crystal; symmetry; case; functional; remark; result
BuOH adsorbed on bare Cu2O(111); -; coverage 0.81 per nm², intact; HSE06-D3//r2SCAN+rVV10; -; E_slab+ads − E_slab − E_ads,free -1.61 eV
Al-doped Σ3 (112)[1-10] symmetric tilt grain boundary of fcc Cu; -; substitutional (Cu replaced), solute loading 6.39 atoms per nm²; r2SCAN + Landauer transport; "this method missed its lab check on pure metals' clean boundaries; may not be converged"; "solute-induced increase in specific grain boundary resistance 0.163 fΩ m²; AR 0.268 fΩ m²; mean probability of electron backscattering at the interface 23.2 %; Landauer–Büttiker conductance per unit area 0.8658 ×10¹⁵ S/m²"
CH2 adsorbed on bare monoclinic HfO2(-111); -; coverage 0.76 per nm², intact; RPBE-D3//r2SCAN+rVV10; "not checked against measurements; a bond of the surface opens"; E_slab+ads − E_slab − E_ads,free -2.99 eV
gaseous NbFCl3; -; name: trichlorofluoroniobium; PBE0-D3(BJ)//ωB97X-D3(BJ); not checked against measurements; "IE_v 8.21 eV; adiabatic ionisation energy 7.88 eV; vertical first electron affinity 1.82 eV; AEA 2.28 eV; vertical detachment energy of the anion 2.75 eV"
nickel–lutetium neutral-atom pair in isolation; -; head-on impact, CM-frame energies, lowest electronic state obtained; scalar-relativistic MP2; not checked against measurements; distance of closest approach r0 at E = 300 eV 0.841 Å
aqueous speciation reaction [Sn(OH)4(H2O)2] + Cl⁻ + H⁺ = [SnCl(OH)3(H2O)2] + H2O; -; -; PBE0-D3(BJ)/SMD//B3LYP-D4 with 12 explicit outer waters; not checked against measurements, and ωB97M-V/SMD's mean absolute error on binding constants is 1.8 log units; log_10 K (25 °C) 3.5
SnCl(OH)⁻ formation by electron attachment to gas-phase SnCl2(OH) with loss of a neutral chlorine atom; -; -; CCSD(T)//ωB97X-D3(BJ); not checked against measurements; 0 K thermochemical threshold energy 0.65 eV
InGaZnO4; P2/m, No. 10; interstitial O, Ga and Zn ordered in rows, charge +1, spin 1/2, about Cs symmetry, nucleus: Ga with 5 O at 1.87 to 2.04 Å, 2.04 Å from the atom with the most spin; DD-PBE0 on HSE06 geometries; the state is in doubt; "⁶⁹Ga quadrupole coupling constant 7.17 MHz; net spin within the atom's Voronoi cell -0.001 electrons"
monoclinic Hf0.5Zr0.5O2 (P21/c) alloyed with Ge at 6.25% of the metal sites; -; cell and ions relaxed to zero stress, single Hf15Zr15Ge2O64 SQS cell; HSE06 on r2SCAN+rVV10 geometries; not checked against measurements; "top of the occupied states relative to that of the polar Pca2_1 phase, anion-aligned 0.06 eV; conduction band edge relative to that of the polar Pca21 phase, with levels aligned at the anions -0.26 eV"
AlN(10-10), with one NH2 on each top Al and one H on each top N; -; "C atom (in C2H5Al; bonded to 2 H, C and Al) of the adsorbed product of the step N-H* + N-AlEt2* → (N)2AlEt* + C2H6 (earlier: AlEt3 monomer binds at N-H and loses Et as C2H6), coverage 1.08 per nm²"; HSE06 ΔSCF on r2SCAN+rVV10 geometries; "not checked against measurements; the product may have lower forms"; C 1s chemical shift referenced to C attached to 2 H, C and Al in triethylaluminum (TEA) vapor -1.40 eV
amorphous In-Zn oxide (In:Zn = 1:1); -; "O atom (bonded to 2 In and 2 Zn; 2.25 Å from the defect) at an O vacancy holding two H (charge +2; as one H on metal and a hydroxyl; the missing O was bonded to 4 In; nearest metals In at 1.9 Å, In at 2.2 Å, In at 2.3 Å, In at 2.3 Å and Zn at 3.5 Å)"; r²SCAN; "such values missed their lab check; a learned potential made the glass"; "nuclear quadrupole coupling constant C_Q of ¹⁷O 4.52 MHz; EFG asymmetry parameter η 0.37"
amorphous In-Ga-Zn oxide (In:Ga:Zn = 3:1:1); -; "In atom (bonded to 5 O; 3.06 Å from the defect) at an O vacancy holding one H (charge +1; as H on metal; the missing O was bonded to 2 In and 1 Zn; nearest metals In at 1.8 Å, Zn at 1.9 Å, In at 2.1 Å, In at 3.3 Å and Zn at 3.4 Å)"; LAK on r2SCAN geometries; "such values missed their lab check, which had only other elements; a learned potential made the glass; includes a lasting rearrangement of the glass; the sign means little, as η is near 1"; QCC C_Q for In-115 -95 MHz
rock salt ZnO with Li on 4.17% of the cation sites and In on 4.17% of the cation sites; -; stress-free, one quasi-random Zn44Li2In2O48 cell; HSE06 on r2SCAN+rVV10 geometries; the same calculation in r2SCAN+rVV10 missed its lab check; ΔE relative to wurtzite 225.6 meV per formula unit
organosilicate glass (SiCOH) with 25% of its bridges as Si-CH2-Si (Si32C16O48H32 model); -; reaction Si-O + NH3 → Si-NH2 + H-O of one molecule with one Si-O bond, in the activated complex for reaction at Si in 4-fold O coordination, cleaving a typical 1.62 Å bond to O that links 2 Si at an angle of 144°; r2SCAN+rVV10; the glass is a bond-switching model; "partial charge of the attacked silicon from Bader analysis 3.24 e; AIM charge on the departing oxygen atom -1.52 e; atoms-in-molecules (AIM) net charge of the molecule's nitrogen -1.53 e; Bader effective charge of the H atom that undergoes transfer 0.63 e"
reaction Ru(EtCp)(dmpd)* → Ru(dmpd)* + (EtCp)* on Ru(10-15); -; dmpd: 2,4-dimethylpentadienyl; r2SCAN+rVV10//rev-vdW-DF2; this method puts whole depositions too far uphill; surface reaction energy ΔE, each adsorbate in its own cell -1.94 eV
MoIr3; P63/mmc; r2SCAN structure; r2SCAN + spin-orbit coupling + Boltzmann transport with a constant mean free path; the same calculation in r2SCAN missed its lab check; "apparent carrier concentration from the magnitude of the mean Hall coefficient at 295 K 16.9 ×10²² cm⁻³; Hall mobility per nm of mean free path at 295 K 0.376 cm²/(V s)"
cleavage of the SO2–H bond in gas-phase HSO2; -; -; ωB97M-V//ωB97X-D3(BJ); not checked against measurements; BDE(0 K) 0.71 eV
PdAl; P213, No. 198; off-center C on the Pd site; r2SCAN + defect scattering theory; not checked against measurements; specific residual resistivity (dilute limit) 56.7 μΩ cm per at.%
amorphous In-Ga-Zn-O (In:Ga:Zn = 2:1:1); -; Zn atom (bonded to 4 O at 1.91 to 2.14 Å), quenched structure 4, no defects; HSE06 on r2SCAN geometries; "such values missed their lab check; a learned potential made the glass"; zinc-67 quadrupolar coupling C_Q -25.2 MHz
AlHBr2* dissociation to AlBr2* + H* at the (110) surface of molybdenum; -; -; optB88-vdW//rev-vdW-DF2; the same calculation in rev-vdW-DF2 missed its lab check; "activation energy from the adsorbed reactant 0.11 eV; transition-state energy referenced to the vapor-phase reactant -2.75 eV"
gas-phase reaction Al(N(CH3)2)2(CH3O) → Al(N(CH3)2)(CH3N)(CH3O) + CH3; -; -; a collision-limit estimate on r2SCAN-D4//PBE0-D3(BJ) with Lindemann falloff; not checked against measurements; decadic logarithm of the maximum rate coefficient in s⁻¹ at 300 °C in 100 Pa of N2 -10.0
missing O atom with N added, near the boundary of amorphous Al2O3 on amorphous InGaZn4O7; -; a-Al2O3 side of interface 2, d = 0.4 Å; HISS; "one site in one model; a metastable level in HSE06; the same calculation in HSE06 missed its lab check"; "thermodynamic charge-state transition energy (+1/0) measured from the valence band top of amorphous InGaZn4O7 1.91 eV; thermodynamic charge-state transition energy (0/-1) measured from the valence band top of amorphous InGaZn4O7 2.17 eV"
second transition state in the aqueous cleavage of the Hf-O bond of Hf(OH)3-OHf(OH)3 (a cluster model of HfO2) by HF2⁻ with NH4⁺; -; "3 further explicit waters, etchant at 1 mol/L, its parts already together, a path on which the metal first binds the new group; at this point: Hf-O breaks"; B3LYP-D4/C-PCM; -; "length of the Hf–O bond to the leaving group 3.301 Å; modulus of the imaginary frequency ωi 126 cm-1"
Al(Hf) substitutional point defect at the 180° domain wall with (100) wall plane in FE orthorhombic Pca2_1 HfO2; -; tetragonal mode preserved across the wall, polar layers in registry, charge state -1, defect at (0, 0, 0) in the nonpolar parent cell, one defect per 51 Å² of wall, wall motion with O remaining inside its cation tetrahedron; LDA on r2SCAN+rVV10 geometries; "not checked against measurements; depends on the cell's width"; activation energy for motion of an equal area of pristine domain wall 0.316 eV